Simulation summary

Mo(110), with half a layer of O in threefold hollows (2×1), surface Mo atom (bonded to 2 O and 10 Mo, and to C of the adsorbate; 1.1 Å below the adsorbate-free surface's top heavy atom) beside intact adsorbed (benzene)(1,3-cyclohexadiene)ruthenium, coverage 0.89 per nm² by r2SCAN ΔSCF on r2SCAN+rVV10 geometries (remark: its lab check passed, but had no case like this; partly dissociated, with a bond stretched by over 18%; at best metastable, as a reacted form is lower) → binding energy of the Mo 3d5/2 photoemission line (zero at the Fermi level, calibrated using one measured line) 228.36 eV, Mo 3d5/2 core-level shift with respect to the substrate line 0.46 eV, Mo 3d5/2 core-level shift excluding final-state screening, relative to the same line of the substrate 0.52 eV, Mo 3d5/2 XPS shift due to final-state effects, measured from the substrate's own peak -0.06 eV